(001)-oriented monoclinic I1 Na1 O4 surface in C2/c, 11.7 Å film | r²SCAN | ionization energy 8.7 eV
AsP5, Sb substituting for P (site 2 of 5) in a sheet, 1 in 25 | HSEsol (remark: doubtful) | ionization energy 5.3 eV
orthorhombic BaSn2Te3 (barium tin telluride) in Pmc21, (110) face, 8.2 Å film | r²SCAN | ionization energy 4.5 eV
trigonal Ga2 Se1 Te1 in P3m1, two-dimensional crystal, 3 layers | r²SCAN+D3(BJ) (remark: doubtful) | ionization energy 4.7 eV
CoAlCl6 (cobalt aluminum chloride), point defect Rh(Co) in a sheet, 1 in 4 | r²SCAN+rVV10 | ionization energy 7.3 eV
LiCl, (110) film, about 12 Å thick | N12-SX | ionization energy 6.7 eV
rhombohedral MgZrO3 (magnesium zirconium oxide) in R-3, (11-20) face, 5.3 Å film | GGA-PBEsol | ionization energy 6.8 eV
monoclinic Ga3Al2P5 (gallium aluminum phosphide) in C2, (100) face, 8.6 Å film | r²SCAN | ionization energy 5.0 eV
tetragonal In2GaAl2Sb5 (indium gallium aluminum antimonide) in I-4m2, (100) face, 6.7 Å film | HSEsol | ionization energy 5.0 eV
(100)-oriented monoclinic Br2 Cl4 Cs2 Zr1 surface in C2/m, 12.8 Å film | GGA-PBEsol | ionization energy 6.1 eV
monoclinic KAuBr3 (potassium gold bromide) in C2/m, (100) face, 10.8 Å film | HSE | ionization energy 6.2 eV
4H-AgI, two-dimensional crystal, 3 layers | LDA | ionization energy 5.8 eV
Mo2 S2 Se1 Te1, two-dimensional crystal | HISS (remark: doubtful) | ionization energy 5.6 eV
SrCaCu2P2 in P-3m1, (11-20) surface, 6.0 Å film | N12 | ionization energy 3.6 eV
orthorhombic Pb4SnSe5 (lead tin selenide) in Immm, (100) face, 4.3 Å film | r²SCAN | ionization energy 4.9 eV
CdAs2 in P21/c, (001) surface, 12.3 Å film | HSEsol | ionization energy 5.3 eV